Within PBE0-D3(BJ)//ωB97X-D3(BJ), the gas-phase dissociative ionization e⁻ + Zr(NMe2)(OH)3 → Zr(NMe2)(OH)2 + OH⁺ + 2 e⁻ (remark: not checked against measurements) is found to have a thermochemical threshold at 0 K of 18.13 eV.
Within ωB97M-V//ωB97X-D3(BJ), the ZrH + O⁻ channel of DEA to gaseous Zr(O)H (remark: not checked against measurements; unsure, as CCSD(T) disagrees; a ground state's spin is unsure) is found to have a thermochemical threshold at 0 K of 6.40 eV.